Q: What does PET-OMAD-S (machine-learned potential) give for CsRbMg3SiAs4 (space group No. 3) (+4.5% shear strain between [010] and [100])?
A: The strain energy is 4.142 meV/atom and the shear stress is 1.089 GPa.

Task: estimate the hybrid DFT (HSE06) result for chalcopyrite silver indium disulfide (space group No. 122) (-1% uniaxial strain along [100]).
Answer: computed smallest direct gap 1.519 eV, strain energy 0.215 meV/atom and uniaxial stress σ (positive in tension) -0.276 GPa
In experiments on unstrained AgInS2 (chalcopyrite, I-42d), the band gap is 1.87 eV (direct).